Formula & Case & Functional & E_vac − E_VBM [eV] & expt. \\
\hline
(0001) rh-In2O3 surface & slab thickness = 9.8 Å & DFT-PBE & 6.42 & In2O3 (Ia-3): ionisation energy = 8.15 eV \\